DFT results

NaSbTe2 [R-3m] | DFT-PBEsol | lattice parameter along the a axis 4.357 angstrom | c-axis length 22.53 angstrom